| compound | symmetry | system | theory | density of electronic states g(E) within roughly 0.4 eV on either side of the Fermi level [states/eV per atom] |
|---|---|---|---|---|
| Ga1 Ir1 Sc1 | Pnma | Ge_Ga defect, 1 in 8 | DFT (LDA) | 0.524 |